gaseous BHI, name: hydridoiodoboron | binary-encounter-Bethe (BEB) theory on Hartree-Fock orbitals with an ωB97M-V threshold (remark: not checked against measurements) | Maxwellian electron-impact ionization rate coefficient at Te = 2 eV 4.6e-16 m³/s | Maxwellian electron-impact ionization rate coefficient at Te = 3 eV 3e-15 m³/s | Maxwellian electron-impact ionization rate coefficient at Te = 5 eV 1.6e-14 m³/s | Maxwellian electron-impact ionization rate coefficient at Te = 10 eV 6.9e-14 m³/s
gaseous CuH(dmap), name: (1-dimethylamino-2-propoxo)hydridocopper | binary-encounter-Bethe (BEB) theory on Hartree-Fock orbitals with an ωB97M-V threshold (remark: not checked against measurements; Hartree-Fock's electronic state may differ from DFT's) | Maxwellian electron-impact ionization rate coefficient at Te = 2 eV 3.7e-16 m³/s | Maxwellian electron-impact ionization rate coefficient at Te = 3 eV 3e-15 m³/s | Maxwellian electron-impact ionization rate coefficient at Te = 5 eV 2e-14 m³/s | Maxwellian electron-impact ionization rate coefficient at Te = 10 eV 1.1e-13 m³/s